DFT results

reaction Al(hfac)* → Al* + hfac* on Al/Cu-terminated θ-CuAl2(101), hfac: hexafluoroacetylacetonate
functional: rev-vdW-DF2
remark: a much lower path may exist
Al-O bond length in the transition state (breaking bond): 2.29 angstrom
rigid-slab imaginary frequency at the first-order saddle point, given as a positive number: 66 cm⁻¹
Q_ads^TS (Bader, net): -1.22 e
zero-point energy contribution to the forward activation barrier: -0.05 eV

the reaction Al(dmap)(CH3)2* → Al(CH3)2* + dmap* on Al/Ni-terminated NiAl(110) precovered with 2.4 dmap per nm², 1.64 nm² cell, dmap: 1-dimethylamino-2-propoxide
functional: rev-vdW-DF2
remark: the layer has a lower arrangement that the search missed; the layer rearranges into a higher form than its reference, and a lower one may exist
Al-O bond length in the transition state (breaking bond): 2.83 angstrom
rigid-slab imaginary frequency at the first-order saddle point, given as a positive number: 88 cm⁻¹
Q_ads^TS (Bader, net): -0.33 e
zero-point energy contribution to the forward activation barrier: -0.03 eV